Cs₈Hg₇RuH₈F₄₈ [P1] by r²SCAN → ΔEf -1.79 eV per atom
ScNi₃ [Pm3̄m] by r²SCAN → ΔEf -0.36 eV per atom
CuFeIrS₄ [Imma] by r²SCAN → ΔEf -0.47 eV per atom
Pd₃Se [Cmcm] by r²SCAN → ΔEf -0.19 eV per atom
Os₅ZnGe₄ [P4/mmm] by r²SCAN → ΔEf 0.23 eV per atom
Tl₁₆Hg₇WTe₁₆ [Cm] by r2SCAN+rVV10 → ΔEf -0.16 eV per atom
AlWO₄ [C2/m] by r²SCAN → ΔEf -2.71 eV per atom
Sc3InO [Pm-3m] by r2SCAN+rVV10 → ΔEf -1.65 eV per atom